First-principles data

Q: What does r2SCAN meta-GGA give for Si$_{\mathrm{Ga}}$ in hexagonal Hf$_{6}$CuGa$_{2}$ in #189 (1 in 6)?
A: The density of states within about 0.4 eV of the Fermi level is 0.819 states/eV per atom.

Q: What does HSE06 hybrid DFT give for triclinic Hf$_{2}$Zr$_{6}$CN$_{7}$ in #2?
A: The density of states within about 0.4 eV of the Fermi level is 0.264 states/eV per atom.

Task: estimate the HSE06 hybrid DFT result for Sb substituting for Nb (site 3 of 4) in Ta3Nb4CN6 in I4mm (25% Sb).
Answer: density of states within about 0.4 eV of the Fermi level 0.353 states/eV per atom

Task: estimate the r2SCAN meta-GGA result for Zr3Fe3NiGe2 in P31m.
Answer: density of states within about 0.4 eV of the Fermi level 0.644 states/eV per atom, spin polarisation near the Fermi level -27.58 % and largest spin moment on one atom 2.865 μB

Task: estimate the PBEsol+D3(BJ) result for orthorhombic Sn$_{4}$Sb$_{3}$Te in #65.
Answer: density of states within about 0.4 eV of the Fermi level 0.498 states/eV per atom

Q: What does DFT (PBEsol) give for Mn$_{\mathrm{Ti}}$ in rhombohedral Ti$_{2}$Co$_{3}$Ni in #166 (1 in 8)?
A: The density of states within about 0.4 eV of the Fermi level is 1.318 states/eV per atom, the spin polarisation near the Fermi level is -21.15 %, the net spin moment of the cell is 10.15 μB and the largest spin moment on one atom is 3.217 μB.

Q: What does r2SCAN meta-GGA give for tetragonal Pd$_{5}$Ag$_{4}$ in #139?
A: The density of states within about 0.4 eV of the Fermi level is 0.607 states/eV per atom.

Task: estimate the r2SCAN+SOC result for Cl substituting for S (site 2 of 2) in Y4AgSeS2 in P2/m (1 in 8).
Answer: density of states within about 0.4 eV of the Fermi level 0.515 states/eV per atom

Q: What does r2SCAN+SOC give for Br$_{\mathrm{Se}}$ in triclinic Y$_{6}$P$_{3}$TeSe$_{2}$ in #2 (1 in 6)?
A: The density of states within about 0.4 eV of the Fermi level is 0.336 states/eV per atom.

Task: estimate the GAM result for tetragonal Y$_{4}$HfC$_{4}$N in #87.
Answer: density of states within about 0.4 eV of the Fermi level 0.608 states/eV per atom and energy of mixing from Y4HfN5 and Y4HfC5 in the I4/m structure 7.706 meV/atom

Q: What does GFN1-xTB (tight binding) give for neutral V$_{\mathrm{Si}}$ (site 3 of 8) in monoclinic Si$_{2}$CGe in #6 (32-atom cell)?
A: The density of states within about 0.4 eV of the Fermi level is 0.190 states/eV per atom.

Task: estimate the r2SCAN meta-GGA result for orthorhombic CoB in #62.
Answer: density of states within about 0.4 eV of the Fermi level 0.341 states/eV per atom

Q: What does optB88-vdW give for Au$_{\mathrm{Pd}}$ (site 2 of 2) in orthorhombic BaPd$_{3}$Ge in #74 (1 in 18)?
A: The density of states within about 0.4 eV of the Fermi level is 0.422 states/eV per atom.

Q: What does DFT (PBEsol) give for rhombohedral ScV$_{3}$O$_{6}$ in #146?
A: The density of states within about 0.4 eV of the Fermi level is 0.639 states/eV per atom, the spin polarisation near the Fermi level is 80.19 %, the largest spin moment on one atom is 1.866 μB and the energy of mixing from V2O3 and Sc2O3 in the R-3c structure is 70.79 meV/atom.

Q: What does DFT-LDA give for neutral V$_{\mathrm{Si}}$ in orthorhombic BaSi in #62 (32-atom cell)?
A: The density of states within about 0.4 eV of the Fermi level is 0.520 states/eV per atom.

Task: estimate the DFT (PBEsol) result for neutral Vac$_{\mathrm{Pt}}$ (next to 2 Pd, 8 Pt and 2 V) in tetragonal VPt$_{6}$Pd in #123 (32-atom cell).
Answer: density of states within about 0.4 eV of the Fermi level 1.015 states/eV per atom

Task: estimate the r2SCAN+rVV10 result for Ni$_{\mathrm{Co}}$ (site 1 of 7) in trigonal Co$_{7}$Ag$_{5}$Cu$_{2}$ in #156 (14.3% Ni).
Answer: density of states within about 0.4 eV of the Fermi level 0.625 states/eV per atom, spin polarisation near the Fermi level -56.23 %, net spin moment of the cell 11.9 μB and largest spin moment on one atom 2.003 μB

Q: What does DFT (PBEsol) give for Ir<sub>12</sub>Fe<sub>2</sub>CrTa in Pmm2 (remark: not the ground state)?
A: The density of states within about 0.4 eV of the Fermi level is 0.902 states/eV per atom, the spin polarisation near the Fermi level is 11.20 %, the largest spin moment on one atom is 2.752 μB and the energy of mixing from CrFeIr6 and TaFeIr6 in the Pmma structure is 8.573 meV/atom.

Task: estimate the optPBE-vdW result for Nb$_{\mathrm{Ti}}$ (next to 10 Au) in tetragonal Ti$_{3}$Au$_{5}$ in #123 (8.33% Nb).
Answer: density of states within about 0.4 eV of the Fermi level 0.887 states/eV per atom, spin polarisation near the Fermi level 16.15 %, net spin moment of the cell 6.575 μB and largest spin moment on one atom 0.482 μB

Task: estimate the HSE03 result for tetragonal LaScRhSi$_{2}$ in #119.
Answer: density of states within about 0.4 eV of the Fermi level 0.360 states/eV per atom

Q: What does r2SCAN meta-GGA give for Sb substituting for Bi in YSc2CBi in P2/m (1 in 6)?
A: The density of states within about 0.4 eV of the Fermi level is 0.715 states/eV per atom.

Task: estimate the mBEEF result for orthorhombic V$_{2}$ReMoS$_{8}$ in #25.
Answer: density of states within about 0.4 eV of the Fermi level 0.285 states/eV per atom

Task: estimate the r2SCAN+SOC result for Mg$_{\mathrm{Al}}$ (site 2 of 5) in trigonal In$_{3}$Al$_{5}$N$_{6}$P$_{2}$ in #156 (1 in 15).
Answer: density of states within about 0.4 eV of the Fermi level 0.072 states/eV per atom

Q: What does DFT (PBEsol) give for neutral V$_{\mathrm{Sn}}$ in cubic PdSn$_{2}$ in #225 (24-atom cell)?
A: The density of states within about 0.4 eV of the Fermi level is 0.424 states/eV per atom.

Task: estimate the WC result for cubic Ti$_{4}$Co$_{7}$Ge$_{6}$ in #229.
Answer: density of states within about 0.4 eV of the Fermi level 0.772 states/eV per atom

Q: What does DFT-LDA give for In substituting for Ta in rock-salt TaC in Fm-3m (1 in 27)?
A: The density of states within about 0.4 eV of the Fermi level is 0.288 states/eV per atom.

Task: estimate the DFT (PBEsol) result for a neutral Pd-on-Ga antisite in MgPdGa in I4mm (27-atom cell).
Answer: density of states within about 0.4 eV of the Fermi level 0.334 states/eV per atom

Q: What does SOGGA11 give for monoclinic In$_{3}$SbTe$_{2}$ in #12?
A: The density of states within about 0.4 eV of the Fermi level is 0.290 states/eV per atom.

Task: estimate the DFT (PBEsol) result for a neutral Zn vacancy in Ir3Zn in P-6m2 (36-atom cell).
Answer: density of states within about 0.4 eV of the Fermi level 1.007 states/eV per atom

Q: What does SG4 give for orthorhombic Ti$_{5}$Mo$_{3}$ in #25?
A: The density of states within about 0.4 eV of the Fermi level is 1.460 states/eV per atom.

Q: What does rVV10 give for Rh$_{\mathrm{Ta}}$ in 2H-TaS$_{2}$ (1 in 8) (remark: doubtful: the cells may differ in a second way, such as a distortion that only some of them made, so their differences needn't come from the stated change)?
A: The density of states within about 0.4 eV of the Fermi level is 0.436 states/eV per atom.

Task: estimate the HSE03 result for Nb$_{\mathrm{Ta}}$ in rhombohedral Ti$_{2}$TaRu$_{4}$Al in #160 (1 in 4).
Answer: density of states within about 0.4 eV of the Fermi level 0.074 states/eV per atom